Within r²SCAN, ZrNi4As2 (P42/mnm) is found to have a density ρ of 8.58 g/cc, a formation energy with respect to competing phases of -15 meV atom⁻¹, a cohesive energy of the solid of 4.86 eV per atom and a density of states at the Fermi energy of 0.74 per eV per atom.
tetragonal Ce3Ni2B2N3 (I4/mmm) was studied in r²SCAN, where its density ρ equals 7.71 g/cc, its formation energy with respect to competing phases equals -6 meV atom⁻¹, its cohesive energy of the solid equals 6.03 eV per atom and its density of states at the Fermi energy equals 0.61 per eV per atom.